According to r2SCAN, an In atom (bonded to 6 O; 3.37 Å from the defect) at an O vacancy (charge +2; the missing O was bonded to 3 In and 1 Zn; nearest metals In at 2.0 Å, Zn at 2.4 Å, In at 2.5 Å, In at 2.6 Å and Zn at 3.2 Å) in amorphous In-Zn oxide (In:Zn = 2:1) (remark: such values missed their lab check, which had only other elements; a learned potential made the glass) has a quadrupole coupling C_Q of ¹¹⁵In of -135 MHz and a field-gradient asymmetry η of 0.50.

According to r²SCAN+rVV10, atomic N adsorbed on α-cristobalite SiO2(101) with 4.9 Si-H per nm² (coverage 0.61 per nm²) (remark: not checked against measurements; at best metastable, as a reacted form is lower in r2SCAN+rVV10; a bond of the surface opens) has an adsorption energy (negative if bound) of -0.33 eV and an adsorption energy (against half a free N2 molecule) of 4.46 eV.

According to r²SCAN+rVV10 on rev-vdW-DF2 geometries, an ordered monolayer of the carboxylic acid C7HF5O2 (R-COOH → RCOO* + ½ H2, R = pentafluorophenyl) on bare Ru(0001) (3.17 molecules per nm², 2 per cell) (remark: not checked against measurements) has a reaction energy per molecule (from the uncoated surface and the gas, negative if favourable) of -2.05 eV and a work function of the uncoated surface of 5.18 eV.

At the r2SCAN level, interstitial H (charge -1) in amorphous InGaZnO4 of low density (5.24 g/cm³) (remark: not checked against measurements; a learned potential made the glass; with the core hole its sign may differ; some sites aren't minima in HSE06; some sites include a lasting rearrangement of the glass; most sites probably have a lower form) shows a scatter (1σ) of the initial-state O 1s binding-energy shift (among 32 sites, each averaged over the O within 4 Å of the defect, relative to the same atoms without it) of 0.11 eV.

According to HSE06 ΔSCF on r²SCAN+rVV10 geometries, an F atom (bonded to Ta, and to Al of the surface; one of 3 alike) of intact adsorbed TaF5 on pristine α-Al2O3(0001) (coverage 0.73 per nm²) (remark: its lab check passed, but had no case like this) has a core-level F 1s binding energy (from the vacuum level of the adsorbate-free surface, calibrated to one measured line) of 691.32 eV.

According to B3LYP-D4/C-PCM with no outer waters, the monoanion [Ba(C3H2O4)(OH)(H2O)5]⁻ in water solution (distorted capped trigonal prismatic, singlet, ligand bound by 1 carboxyl O; ligand, in any protonation state: malonate) has a highest harmonic wavenumber of 3850 cm-1.

According to ωB97M-V//r²SCAN+rVV10, the reaction La* + 3 F* + 2 CF3COOH(g) → La vacancy + LaF(CF3COO)2(g) + 2 HF(g) at a top La atom (originally bonded to 9 F) on LaF3(0001) (1.33 nm² cell) (remark: r2SCAN+rVV10 missed its lab check on which materials etch) has an overall reaction energy per atom removed of 6.03 eV.

According to r²SCAN+rVV10 on r²SCAN geometries, the recoil ejection of ZnF from the surface of rearranged form of fluorinated wurtzite ZnO(10-10), with F (kick along the outward normal to the group ZnF as a whole with ligands that it shared with its neighbours, which has 3 Zn-F, 1 Zn-O and 1 F-Zn bonds to the surface and whose Zn lies 1.34 Å below the highest atom, 1.34 nm² cell at 0 K) (remark: not checked against measurements) has a frozen-atom removal energy (to take neutral ZnF far away with every atom frozen) of 8.17 eV.

According to r²SCAN+rVV10, the band of the Ru-C stretch of C bonded to O, Ru and two W (the lower in wavenumber of 2 such; one mode per cell) at the reacting site after the step Ru(dmbd)(CO)3 → Ru(dmbd)(CO)2* + CO* (dmbd = 2,3-dimethylbutadiene) on adsorbate-free W(110) (1.1 nm² cell) (remark: the product may have lower forms) has a mean length of the stretching bonds of 1.945 Å, a Cartesian force constant between the bond's two atoms (along the bond) of 9.7 eV/Å² and a share of the named motion in the band of 12 %.

At the r²SCAN ΔSCF on r²SCAN+rVV10 geometries level, a surface Hf atom (bonded to 5 F and 3 O; 2.1 Å below the adsorbate-free surface's top heavy atom; one of 2 alike) beside intact adsorbed TiCl4 on fluorinated monoclinic HfO2(-111), with 18.3 F per nm² (coverage 0.76 per nm²) (remark: its lab check passed, but had no case like this; the surface is metastable, as it has a lower form; partly dissociated, with a bond stretched by over 18%; its calibration, in a metal, may not carry over; a bond of the surface opens; less sure for a transition metal in a compound) shows a core-level Hf 4f7/2 binding energy (from the vacuum level of the adsorbate-free surface, calibrated to one measured line) of 24.28 eV.

At the ωB97X-D3(BJ) level, the transition state of the gas-phase protolysis Ir(hfac)(CO)2 + N2H4 → Ir(NH2NH)(CO)2 + Hhfac (singlet path, step 1 of 2; Hhfac: hexafluoroacetylacetone (enol), hfac: hexafluoroacetylacetonate) shows a H-O distance (bond that the reaction forms) of 1.85 Å and a H-O Mayer bond order (bond that the reaction forms) of 0.08.

According to rev-vdW-DF2, atomic Cl adsorbate on Si-terminated tetragonal MoSi2(112) with a preadsorbed C6H6 density of 1.8 per nm² (1.65 nm² cell) (remark: an adsorbed state may be short-lived) has a shortest bond from adsorbate Cl to surface Si of 2.15 Å.

According to r²SCAN molecular dynamics, one impact of a neutral 25 eV Ar atom on partially Cl-substituted H–Si(111), one H per top Si atom before 5.2 H→Cl exchanges per nm² (incident along the normal, on a line that passes 1.16 Å from Cl 2.0 Å above the top and 1.16 Å from Si 0.1 Å below the top, slab at 0 K, depths below the host's highest atom, negative above it) (remark: one trajectory, not a mean) has a distance from the projectile to its nearest atom (at 34.8 fs) of 2.35 Å, a distance from the projectile to its nearest atom (at 43.3 fs) of 2.36 Å, a distance from the projectile to its nearest atom (at 79.4 fs) of 2.25 Å, a distance from the projectile to its nearest atom (at 141 fs) of 2.68 Å, a distance from the projectile to its nearest atom (at 231.5 fs) of 2.94 Å and a distance from the projectile to its nearest atom (at 293.9 fs) of 4.07 Å.

According to transition-state theory on ωB97M-V//r²SCAN+rVV10 with a CCSD(T) cluster correction, the etch step (*N)2(*NH)SiF + HF(g) + H2O(g) → (*N)2SiF2···*NH2 + H2O(g) (HF adding across the Si-N back bond (to *NH), with H2O as the proton's relay) on β-Si3N4(0001) with 6.0 NH2 and 6.0 NH per nm² (1.50 nm² cell) (remark: r2SCAN+rVV10 missed its lab check on barriers; a lower path may exist) has a log10 of the rate constant of crossing the barrier in s⁻¹ (from the adsorbed state, 25 °C) of -14.5, a log10 of the rate constant of crossing the barrier in s⁻¹ (from the adsorbed state, 250 °C) of -3.0 and a log10 of the rate constant of crossing the barrier in s⁻¹ (from the adsorbed state, 600 °C) of 3.2.

According to ωB97X-D3(BJ), the pre-reaction complex of the gas-phase protolysis Ga(CH3)(OH)2 + H2O → Ga(OH)3 + CH4 (singlet) has a H-C distance (bond that the reaction forms) of 3.20 Å and a H-C Mayer bond order (bond that the reaction forms) of 0.00.

According to r2SCAN, a substitutional germanium impurity at the silicon site (GeSi) in N2OSi2 [#36] (charge -2, atom: N with 2 Si at 1.68 Å and 1 Ge at 2.04 Å, 1.8 Å from the defect) (remark: metastable, as the same atoms form a lower defect) has a Bader charge of N (ground state) of -2.15 e and a change in the Bader charge of N (from the perfect crystal) of 0.18 e.